Calculated properties

## BaFeZnF6 (space group P312)
r²SCAN results
net magnetization: 0.44 μ_B/atom

## Mn2As (dimanganese arsenide) (space group P4/nmm), ε_[100] = +1%, uniaxial
DFT-LDA results
net magnetization: 1.78 μ_B/atom

## Na2RuCl6 (space group R-3), in the unit cell of Na2RuBr6
DFT-LDA results
net magnetization: 0.22 μ_B/atom

## NiCN2 (nickel carbodiimide) (space group R-3m), biaxially strained by -4.5% in the (0001) plane
GGA-PBEsol results
net magnetization: 0.00 μ_B/atom

## VSb4 (space group C2/c)
r²SCAN results
remark: doubtful: it relaxed to a cell whose proportions differ from the given one's by over 8%
net magnetization: 0.58 μ_B/atom

## FeRh2Pb (space group I4/mmm)
GAM results
net magnetization: 1.02 μ_B/atom

## Ba2SrRuSe6 (space group R-3)
HSE results
net magnetization: 0.40 μ_B/atom

## FeRuPt4 (space group Cmmm)
BEEF-vdW results
net magnetization: 0.70 μ_B/atom

## NiCo4 (space group I4/m)
r²SCAN results
net magnetization: 1.61 μ_B/atom

## CdLa2VO6 (space group R-3), in the unit cell of MgLa2VO6
HSE results
net magnetization: 0.10 μ_B/atom

## MoWO4 (space group P4/mmm)
HSE results
net magnetization: 0.67 μ_B/atom

## xenotime-type gadolinium arsenate
SOGGA11 results
net magnetization: 1.17 μ_B/atom